Calculated properties

| formula | space group | system | functional | remark | result |
|---|---|---|---|---|---|
| Zr<sub>3</sub>TiTe<sub>8</sub> | R-3m | - | LDA | doubtful | DOS near E<sub>F</sub> (about ±0.4 eV) 0.387 states/eV per atom |
| ZrRh2Zn | Fm-3m | - | HSEsol+SOC | - | DOS near E<sub>F</sub> (about ±0.2 eV) 0.126 states/eV per atom |
| CdZn<sub>4</sub>STe<sub>4</sub> | I-4 | - | HSE06 | without LO-TO splitting | highest phonon wavenumber at q = 0 (without LO–TO splitting) 274 cm-1 |
| MgCaO<sub>2</sub> | Pmmn | - | B3PW91 | - | theoretical band-gap energy 6.2 eV |
| TaTiC2 | Pmmn | - | r²SCAN | - | electron-phonon resistivity at 300 K 16 μΩ·cm |
| AgBrCl | P2/m | - | rev-vdW-DF2 | - | DOS near E<sub>F</sub> (about ±0.4 eV) 0.670 states/eV per atom |
| SrMgCu<sub>2</sub> | R3m | on the lattice of SrMgZn2 | r²SCAN | - | average nearest-neighbour interatomic distance 2.778 Å; average of the 6 shortest interatomic distances from the Cu site 2.659 Å |
| HfCu<sub>3</sub>S<sub>4</sub> | I-42m | on the lattice of TiCu3S4 | vdW-DF3-opt2 | - | DOS near E<sub>F</sub> (about ±0.2 eV) 1.022 states/eV per atom |
| NaIn<sub>3</sub>P<sub>2</sub>Te<sub>2</sub> | P-4m2 | -2% biaxial strain in the (001) plane | HSE06 | - | mean atomic volume 31 Å3/atom |
| rhombohedral nickel carbide | - | -1% uniaxial strain along [11-20] | GGA-PBEsol | without LO-TO splitting | highest phonon wavenumber at q = 0 (without LO–TO splitting) 710 cm-1 |
| Ta3Ir4Cu | Pmmm | - | HISS | - | DOS near E<sub>F</sub> (about ±0.2 eV) 0.509 states/eV per atom; Hill shear modulus 100.7 GPa; VRH-averaged elastic modulus E 271.9 GPa; Voigt-Reuss-Hill Poisson ratio ν<sub>VRH</sub> 0.350; polycrystalline longitudinal sound velocity 4.785 km/s; polycrystalline transverse sound velocity 2.299 km/s |
| K<sub>5</sub>NCl<sub>2</sub> | R-3m | - | r²SCAN | - | DOS near E<sub>F</sub> (about ±0.2 eV) 0.452 states/eV per atom |
| Sc<sub>3</sub>IrGa<sub>5</sub> | P-62m | - | PET-OMat-S (machine-learned potential) | - | elastic modulus C<sub>44</sub> 78.26 GPa; Voigt-Reuss-Hill Poisson ratio ν<sub>VRH</sub> 0.245; polycrystalline longitudinal sound velocity 5.016 km/s; polycrystalline transverse sound velocity 2.917 km/s; θ<sub>D</sub>^el 369.0 K |
| In<sub>4</sub>GaP<sub>2</sub>Sb<sub>3</sub> | R3m | - | GGA-PBEsol | - | Hill shear modulus 24.46 GPa; VRH-averaged elastic modulus E 63.33 GPa; elastic modulus C<sub>11</sub> 87.24 GPa; elastic modulus C<sub>12</sub> 35.96 GPa; elastic modulus C<sub>13</sub> 29.34 GPa; elastic modulus C<sub>33</sub> 99.36 GPa |
| CaY<sub>2</sub>SnO<sub>6</sub> | R3 | - | GGA-PBEsol | without LO-TO splitting | highest phonon wavenumber at q = 0 (without LO–TO splitting) 584 cm-1 |
| Mg2ZrO4 | C2/m | - | r²SCAN | - | mean atomic volume 13 Å3/atom |
| EuMg<sub>2</sub>Au | Cmcm | - | GGA-PBEsol | - | mass density 6.934 g/cm³; average nearest-neighbour interatomic distance 2.885 Å; a 4.346 Å; b-axis lattice constant 10.61 Å; c-axis lattice parameter 8.262 Å; average of the 13 shortest interatomic distances from the Eu site 3.394 Å |
| CuAgIn<sub>2</sub>Se<sub>2</sub>Te<sub>2</sub> | P1 | - | MACE-MPA-0 (machine-learned potential) | - | mean atomic volume 30 Å3/atom |
| TaMo<sub>7</sub> | Cmmm | - | PET-OMAD-S (machine-learned potential) | - | lowest Γ-point phonon frequency excluding acoustic modes (imaginary reported as negative) 144.3 cm-1 |
| LaAl2In3Te6 | Cm | - | PET-OMat-S (machine-learned potential) | - | polycrystalline transverse sound velocity 1.472 km/s; θ<sub>D</sub>^el 154.1 K |
| Na<sub>2</sub>WO<sub>2</sub>F<sub>4</sub> | C2/m | - | HSE06 | - | lowest Γ-point phonon frequency excluding acoustic modes (imaginary reported as negative) -112.9 cm-1 |
| SnPbO<sub>3</sub> | R3 | - | r²SCAN | - | direction-averaged optical dielectric constant 4.610; directionally averaged long-wavelength refractive index 2.147 |
| NbW<sub>3</sub> | Immm | - | GGA-PBEsol | without LO-TO splitting | highest phonon wavenumber at q = 0 (without LO–TO splitting) 263 cm-1 |
| Ga2AlAs3 | P3m1 | - | HSE06 | without LO-TO splitting | highest phonon wavenumber at q = 0 (without LO–TO splitting) 385 cm-1 |
| CaAg<sub>2</sub>Ga<sub>3</sub> | P6/mmm | on the lattice of CaPd2Ga3 | HSE06 | - | theoretical band-gap energy 0.0 eV |
| KInC2O6 | R-3 | - | evGW0@r²SCAN | - | theoretical E<sub>g</sub>^dir 7.622 eV |
| MgZnTe<sub>2</sub> | P-4m2 | - | r²SCAN | - | mean atomic volume 31 Å3/atom |
| TiMoPt<sub>2</sub>Al<sub>4</sub> | Pmmm | - | vdW-DF2 | - | theoretical band-gap energy 0.0 eV |
| CdHgO<sub>2</sub> | P6<sub>3</sub>/mmc | - | r²SCAN | - | a 3.490 Å; c-axis lattice parameter 12.46 Å; mass density 8.721 g/cm³ |
| WTaNbMo<sub>3</sub> | Cmm2 | - | GGA-PBEsol | without LO-TO splitting | highest phonon wavenumber at q = 0 (without LO–TO splitting) 247 cm-1 |
| CaPdAuZn | R3m | - | WC | - | formation enthalpy -0.6 eV per atom |
| Cd2La2CuAgP4 | Cm | - | r²SCAN | - | average of the 4 shortest interatomic distances from the Cd site 2.632 Å |